* As substituting for Si at the coincidence interface of C54 TiSi2(001) with bcc Ta(110), most stable site, one solute atom per 1.18 nm², matched at 6:15 surface cells, rotated by 10.7°, Ta strained by 1.6% and 0.2%, with a the shortest axis and c the longest: r2SCAN (remark: an idealized interface, with no sites tried inside the Ta) d<sub>min</sub>(As-Ta) at the As solute 2.62 Å, d<sub>min</sub>(As-Ti) at the As solute 2.62 Å, d<sub>min</sub>(As-Si) at the As solute 3.03 Å, QTAIM charge of the As solute -1.17 e, Voronoi polyhedral volume of the As solute atom 17.0 Å^3